DFT results

Within DFT-r2SCAN, substitutional Ti on the Al site (TiAl) in CsCl-type IrAl (1 out of 16) is found to have a ΔE_sub of 0.25 eV.